{"formula": "K2Na3B3", "sg": "P-4m2, no. 115", "xc": "r2SCAN meta-GGA", "remark": "the magnetic order is undecided", "net magnetization [Bohr magnetons per atom]": 0.01}
{"formula": "Zn5Te3Se2", "sg": "P1, no. 1", "xc": "r2SCAN+rVV10", "net magnetization [Bohr magnetons per atom]": 0.00}